{"compound": "Cs2IBr", "space_group": "No. 225", "method": "LDA", "lowest zone-centre optic mode frequency (negative when imaginary) [cm^-1]": 59.25, "direction-averaged optical dielectric constant": 3.538}
{"compound": "B2O3", "space_group": "No. 167", "system": "(0001) plane strained biaxially by +1%", "method": "r2SCAN", "calculated Eg (direct) [eV]": 5.701}
{"compound": "Y2GaP3", "space_group": "No. 187", "method": "PET-OMAD-S (machine-learned potential)", "lowest zone-centre optic mode frequency (negative when imaginary) [cm^-1]": 27.99}
{"compound": "Sn3Ge5", "space_group": "No. 215", "method": "MACE-MPA-0 (machine-learned potential)", "empirical-model Hv [GPa]": 3.258, "speed of sound (longitudinal, polycrystalline) [km s⁻¹]": 3.870, "polycrystalline transverse sound velocity [km s⁻¹]": 1.989, "ΘD (elastic) [K]": 220.0}
{"compound": "TiSnS3Se", "space_group": "No. 156", "method": "PBEsol0", "remark": "doubtful: the step to a band edge, which was taken from another method's bands, may not hold here", "calculated band gap [eV]": 1.10}
{"compound": "WMoSe2Te2", "space_group": "No. 44", "system": "[001] axis strained uniaxially by +1%", "method": "PBE", "mh* (harmonic average over directions) [m₀]": 1.103}
{"compound": "MoMn", "space_group": "No. 65", "method": "PW91", "magnetization M [Bohr magnetons per atom]": 0.66}
{"compound": "PbMo5Ge6", "space_group": "P3m1", "method": "MACE-MPA-0 (machine-learned potential)", "cell volume per atom [Å³ per atom]": 19.3}
{"compound": "InLiH2F2", "space_group": "R3m", "system": "at 8 GPa", "method": "mBJ", "conduction-band effective mass [m₀]": 0.65}
{"compound": "Al6N5Sb", "space_group": "No. 8", "method": "PBEsol", "near-Fermi-level density of states (DOS, window half-width ≈ 0.4 eV) [states/eV per atom]": 0.107}
{"compound": "PbSrNb2O6", "space_group": "No. 123", "method": "SevenNet-0 (machine-learned potential)", "remark": "without LO-TO splitting", "highest phonon wavenumber at q = 0 (without LO–TO splitting) [cm^-1]": 597}
{"compound": "ZrTe2", "system": "2D form", "method": "PBE", "near-Fermi-level density of states (DOS, window half-width ≈ 0.2 eV) [states/eV per atom]": 0.335}
{"compound": "In2GaAlO6", "space_group": "No. 187", "system": "P = 8 GPa", "method": "SevenNet-l3i5 (machine-learned potential)", "lowest zone-centre optic mode frequency (negative when imaginary) [cm^-1]": 88.01}
{"compound": "GaAl2B3Sb6", "space_group": "No. 156", "method": "MACE-MPA-0 (machine-learned potential)", "formation energy per atom [eV per atom]": 0.25}
{"compound": "LaYGa2O6", "space_group": "No. 155", "method": "MACE-MPA-0 (machine-learned potential)", "cell volume per atom [Å³ per atom]": 11.8}
{"compound": "LaSO", "space_group": "No. 64", "system": "[100] axis strained uniaxially by -0.75%", "method": "PBEsol+D3(BJ)", "conduction-band effective mass [m₀]": 0.63}
{"compound": "Si2CGe", "space_group": "No. 156", "method": "PBE", "near-Fermi-level density of states (DOS, window half-width ≈ 0.2 eV) [states/eV per atom]": 0.237}
{"compound": "SiO2", "space_group": "No. 182", "system": "+1.5% equibiaxial strain in (11-20), other strain components zero", "method": "HSE06@PBE", "calculated band gap [eV]": 7.18, "experiment": "unstrained SiO2 (amorphous, fused silica): band gap = 9.0 eV (298 K)"}
{"compound": "Mn3GaN", "space_group": "No. 123", "system": "(001) plane strained biaxially by +1.5%", "method": "MACE-MPA-0 (machine-learned potential)", "remark": "not the ground state", "strain energy [meV per atom]": 3.813, "average in-plane normal stress (+ tensile, − compressive) [GPa]": 3.573}
{"compound": "Pb2AlTaO6", "space_group": "No. 123", "system": "+4.5% shear deformation between [001] and [110]", "method": "PBEsol", "calculated band gap [eV]": 1.39}
{"compound": "Mo2SeTe3", "space_group": "No. 44", "method": "rev-vdW-DF2", "remark": "doubtful", "mh* (harmonic average over directions) [m₀]": 1.306}
{"compound": "NbSiC2", "space_group": "P3m1", "method": "SevenNet-0 (machine-learned potential)", "cell volume per atom [Å³ per atom]": 12.3}
{"compound": "ZrPtSn", "space_group": "No. 216", "method": "PBE0", "calculated band gap [eV]": 1.97}
{"compound": "Fe", "space_group": "No. 139", "system": "(001) plane strained biaxially by +1.6%", "method": "LDA", "calculated band gap [eV]": 0.00, "experiment": "unstrained Fe (phase not stated): band gap = 0 eV (a metal, no gap)"}